First-principles data

## one In atom on free-standing monolayer 1T-ZrS2 with one S vacancy in the upper face, where it lands from above
r2SCAN+rVV10 results
remark: this method missed its lab check
signed height from the midplane of the layer, positive above: 2.75 angstrom

## single Cu atom on freestanding 1T-TiS2 monolayer with one S vacancy in the top S layer, at the first-order saddle point of the penetration path
r2SCAN+rVV10 results
signed height from the midplane of the layer, positive above: 0.56 angstrom
Cu Bader charge: 0.18 e
shortest Cu–Ti distance d_min: 2.50 angstrom
deformation energy of the sheet: 0.23 eV

## single Mn atom on free-standing ML h-BN with an N-rich 5-7 tilt grain boundary (N-N bonds, misorientation 21.8°), adsorbed from above
r2SCAN+rVV10 results
remark: this method missed its lab check
signed height from the midplane of the layer, positive above: 3.09 angstrom

## one W atom on free-standing monolayer 1H-MoS2 with O in place of one S of the upper face, at its deepest site
r2SCAN+rVV10 results
remark: the atom pulls one of the sheet's from its place; a lower state that displaces an atom of the sheet isn't counted
signed height from the midplane of the layer, positive above: -1.56 angstrom
W Bader charge: 1.14 e
W magnetic moment (Hirshfeld): 0.00 μB
total spin moment of the cell: 0 μB
shortest W–Mo distance d_min: 2.23 angstrom
shortest W–S distance d_min: 2.27 angstrom

## one Ga atom on free-standing monolayer 1T-PtS2 with one S vacancy in the upper face, where it lands from above
r2SCAN+rVV10 results
remark: this method missed its lab check
signed height from the midplane of the layer, positive above: 2.17 angstrom

## single Ir atom on freestanding 1T-TiS2 monolayer with one S vacancy in the top S layer, adsorption geometry, approach from the underside
r2SCAN+rVV10 results
remark: this method missed its lab check
signed height from the midplane of the layer, positive above: -1.42 angstrom

## single Co atom on freestanding 1H-WSe2 monolayer with two adjacent Se vacancies in the top Se layer, adsorbed from above
r2SCAN+rVV10 results
remark: this method missed its lab check
signed height from the midplane of the layer, positive above: 1.39 angstrom

## single Nb atom on freestanding 1T-PtS2 monolayer with one S vacancy in the top S layer, adsorption geometry, approach from the underside
r2SCAN+rVV10 results
remark: this method missed its lab check
signed height from the midplane of the layer, positive above: -2.47 angstrom

## single Mo atom on S-deficient freestanding monolayer GaS, one S atom removed from the top surface, adsorbed from above
r2SCAN+rVV10 results
remark: this method missed its lab check
signed height from the midplane of the layer, positive above: 2.74 angstrom

## single Cr atom on freestanding 1T-TiS2 monolayer with one S vacancy in the top S layer, adsorbed from above
r2SCAN+rVV10 results
remark: this method missed its lab check
signed height from the midplane of the layer, positive above: 2.11 angstrom

## single Mn atom on Se-deficient freestanding monolayer InSe, one Se atom removed from the top surface, at the first-order saddle point of the penetration path
r2SCAN+rVV10 results
signed height from the midplane of the layer, positive above: -0.33 angstrom
Mn Bader charge: 0.49 e
Mn magnetic moment (Hirshfeld): 3.74 μB
total spin moment of the cell: 3 μB
shortest Mn–In distance d_min: 2.61 angstrom
deformation energy of the sheet: 1.20 eV

## one Pb atom on free-standing monolayer 1H-NbS2 with one S vacancy in the upper face, at the transition state for passing through
rev-vdW-DF2 results
signed height from the midplane of the layer, positive above: 1.45 angstrom
Pb Bader charge: 0.81 e
Pb magnetic moment (Hirshfeld): 0.00 μB
total spin moment of the cell: 0 μB
shortest Pb–S distance d_min: 2.50 angstrom
shortest Pb–Nb distance d_min: 3.17 angstrom

## single Au atom on freestanding 1T-ZrS2 monolayer with one S vacancy in the top S layer, adsorbed from above
r2SCAN+rVV10 results
remark: this method missed its lab check
signed height from the midplane of the layer, positive above: 1.61 angstrom

## single Cr atom on freestanding 1T-HfS2 monolayer with one S vacancy in the top S layer, at the first-order saddle point of the penetration path
r2SCAN+rVV10 results
signed height from the midplane of the layer, positive above: 0.10 angstrom
Cr Bader charge: 0.42 e
shortest Cr–S distance d_min: 2.46 angstrom
shortest Cr–Hf distance d_min: 2.62 angstrom
deformation energy of the sheet: 0.66 eV

## Ir single atom on a free-standing 1H-MoS2 monolayer with a single O-for-S substitution in the top S layer, at the first-order saddle point of the penetration path
r2SCAN+rVV10 results
signed height from the midplane of the layer, positive above: 0.98 angstrom
Ir Bader charge: 0.04 e
Ir magnetic moment (Hirshfeld): 0.02 μB
total spin moment of the cell: 1 μB
shortest Ir–S distance d_min: 2.24 angstrom
shortest Ir–Mo distance d_min: 2.41 angstrom

## single Ir atom on freestanding 1H-WSe2 monolayer with two adjacent Se vacancies in the top Se layer, adsorbed from above
r2SCAN+rVV10 results
remark: this method missed its lab check
signed height from the midplane of the layer, positive above: 1.37 angstrom

## lone Au atom on unsupported monolayer 1H-MoS2 with one S vacancy on the upper face, under 6% in-plane biaxial tension, adsorption geometry, approach from the underside
r2SCAN+rVV10 results
remark: this method missed its lab check
signed height from the midplane of the layer, positive above: -3.63 angstrom

## isolated Fe atom on defective free-standing ML 1H-WSe2 (one V_Se, upper Se sublayer), adsorbed from above
r2SCAN+rVV10 results
remark: this method missed its lab check
signed height from the midplane of the layer, positive above: 1.74 angstrom

## single Sb atom on S-deficient freestanding monolayer GaS, one S atom removed from the top surface, adsorbed from above
r2SCAN+rVV10 results
remark: this method missed its lab check
signed height from the midplane of the layer, positive above: 2.94 angstrom

## single Cu atom on freestanding 1T-PtSe2 monolayer with one Se vacancy in the top Se layer, adsorption geometry, approach from the underside
r2SCAN+rVV10 results
remark: this method missed its lab check
signed height from the midplane of the layer, positive above: -2.20 angstrom

## one O atom on free-standing monolayer 1H-MoS2 with O in place of one S of the upper face, where it lands from above
r2SCAN+rVV10 results
height above the sheet's mid-plane: 2.91 Å
Bader charge q on the O atom: -1.16 e
magnetic moment in the PAW sphere of O: 0.00 μB
nearest-neighbour O(guest)–S(sheet) separation: 1.47 angstrom
greatest distance by which a membrane atom is displaced: 0.11 angstrom
M_tot (spin): 0.00 μB

## one Ga atom on free-standing monolayer h-BN with a single N vacancy, where it lands from below
r2SCAN+rVV10 results
remark: this method missed its lab check
signed height from the midplane of the layer, positive above: -1.87 angstrom

## one W atom on free-standing monolayer 1T-TiS2 with one S vacancy in the upper face, at its deepest site
r2SCAN+rVV10 results
signed height from the midplane of the layer, positive above: -0.05 angstrom
W Bader charge: 1.42 e
shortest W–S distance d_min: 2.31 angstrom
shortest W–Ti distance d_min: 2.69 angstrom

## lone Au atom on a substrate-free h-BN monolayer having a single vacancy at an N site, adsorption geometry, approach from the underside
r2SCAN+rVV10 results
remark: this method missed its lab check
signed height from the midplane of the layer, positive above: -1.91 angstrom